Simulation summary

[transition-state theory on ωB97M-V//r2SCAN+rVV10] a-Si3N4 surface bearing 4.3 NH2 groups and 4.3 NH groups per nm², (cyclopentadienyl)tris(dimethylamido)hafnium adsorbed on a full inhibitor layer of 2,2,6,6-tetramethyl-3,5-heptanedione (enol) (bound by Hthd + NH2* → C11H19O2* + NH3; 1.7 per nm²), at a gas pressure of 10 Pa, in a 1.16 nm² simulation cell (remark: not checked against measurements; one patch of a glass that a learned potential made; the slab has a lower form; with estimated vibrations): log10 θeq of the intact molecule at 250 °C, neglecting reactions = -7.8